Calculated properties

## ErNiSi2Zn [P4/nmm], (112) face, spin-paired calculation
r2SCAN meta-GGA results
work function φ: 4.3 eV

## beta1-Ni3Si, (110) face, spin-paired calculation
r2SCAN meta-GGA results
work function φ: 4.8 eV